Calculated properties

Calculations on ordered CuIn0.5Al0.5Se2 in #121 with r2SCAN meta-GGA yield an a-axis lattice constant of 5.695 Å and a c-axis lattice parameter of 11.34 Å. With BLYP, we obtain for beta-ZrSi(100) in #63 (slab thickness = 9.3 Å) an electron work function of 3.6 eV. With SevenNet-l3i5 (machine-learned potential), we obtain for Pd5Au4Ag2(100) in #2 (slab thickness = 9.5 Å) an E_surf of 1.3 J m-2. Calculations on NiAs-type CoSb(11-20) (slab thickness = 3.8 Å) with DFT (PBEsol) yield a density of states N(E) averaged over approximately E_F ± 0.4 eV of 1.188 states/eV per atom, a spin polarization ratio near the Fermi energy of -38.18 % and a maximum spin magnetic moment on a single atom of 0.429 Bohr magnetons. With r2SCAN+SOC, we obtain for a lanthanum atom occupying a calcium lattice site in Sr2CaTaO6 in #14 (1 in every 4 substituted) a density of states N(E) averaged over approximately E_F ± 0.4 eV of 0.886 states/eV per atom. With r2SCAN+rVV10, we obtain for In4GaB3Sb8 in #156 (remark: doubtful: it includes the strain energy of another functional's geometry) an enthalpy of formation of 0.3 eV atom⁻¹. With r2SCAN-L, we obtain for NbNiAl2(110) in #123 (slab thickness = 10.1 Å) an electron work function of 4.3 eV. With DFT (PBEsol), we obtain for a neutral missing zirconium atom (site 2 of 3) in HfZr2N3 in #187 (cell size N_atoms = 48) a density of states N(E) averaged over approximately E_F ± 0.4 eV of 0.256 states/eV per atom. Calculations on a neutral missing hafnium atom (next to 4 S and 2 Se) in a sheet of ordered HfS1.6Se0.4 (30-atom host supercell, chemical potentials taken from the elemental phases) with r2SCAN+D3(BJ) (remark: doubtful: it includes the strain energy of another functional's geometry) yield an E_form of 7.9 eV. Calculations on CsCaSbBr6 in #149 with SCAN+rVV10 (remark: doubtful: it includes the strain energy of another functional's geometry) yield an enthalpy of formation of -1.7 eV atom⁻¹. Calculations on HfFePd6 in #194 with rev-vdW-DF2 yield a density of states N(E) averaged over approximately E_F ± 0.4 eV of 0.648 states/eV per atom, a spin polarization ratio near the Fermi energy of -31.42 % and a maximum spin magnetic moment on a single atom of 3.279 Bohr magnetons. With DFT (PBEsol), we obtain for Hf4Mn2Fe3Co3 in #2 a density of states N(E) averaged over approximately E_F ± 0.4 eV of 1.195 states/eV per atom, a spin polarization ratio near the Fermi energy of -4.87 %, a maximum spin magnetic moment on a single atom of 1.641 Bohr magnetons and an energy of mixing ΔE_mix (reference states: Hf2MnCo3 and Hf2MnFe3, both in space group R-3m) of 14.63 meV atom⁻¹.